Simulation summary

compound	case	functional	distance between the Cu-S neighbours that the load stretches most (at the highest stress) [Å]	largest empty-sphere radius at the maximum stress, measured to nuclear centres [Å]	largest lateral slip between neighbouring atoms at the highest stress [Å]
S substituting for Cu at the Σ9 (221)[1-10] symmetric tilt grain boundary in fcc Cu	uniaxial tensile strain along the GB normal at 0 K with fixed transverse dimensions, one sulfur atom per 0.39 nm² of GB, bicrystal of 80 sites, 5.1 Å wide at its narrowest, 12 Å between GBs, strain measured from the undoped bicrystal's length	r2SCAN	3.29	2.2	0.2